RPBE//rev-vdW-DF2 gives CCCHO adsorbed on Cu(111) (remark: the same calculation in rev-vdW-DF2 missed its lab check) an energy of formation from CH4(g), H2O(g) and H2(g) of 7.02 eV.